First-principles data

Q: What does rev-vdW-DF2 give for the band of the C-C stretch of CH bonded to two C and Hf (one mode per cell) at the reacting site before the step O-H* + (O)2Hf(C5H5)(NMe2)* → (O)3Hf(C5H5)* + HNMe2 (earlier: HfCp(NMe2)3 binds at O-H and loses NMe2 as HNMe2, then the grafted group loses NMe2 as HNMe2 to another O-H) on amorphous SiO<sub>2</sub> with 4.1 OH/nm² (supercell cross-section 1.5 nm²) (remark: one small patch, and a learned potential made the glass)?
A: The average bond length for the stretching mode is 1.422 angstrom.